Simulation summary

* a-InGaZnO$_{4}$, O atom (bonded to 1 In, 1 Ga and 2 Zn; 2.85 Å from the defect) at interstitial H (charge -1; as a hydroxyl; nearest metals Zn at 2.4 Å, Zn at 2.5 Å, In at 2.6 Å, Zn at 3.0 Å and Ga at 3.4 Å): r2SCAN (remark: not checked against measurements; a learned potential made the glass; metals trap two of the electrons, and in HSE06 such forms are almost never as stable as charge +1; without the cell's charged background, about 0.2 eV higher per unit of positive charge; with the core hole its sign may differ) O 1s binding energy shift in the initial-state approximation, relative to the O mean in the pristine film 0.15 eV, O 1s binding energy shift in the initial-state approximation, relative to the same atom without the defect -0.44 eV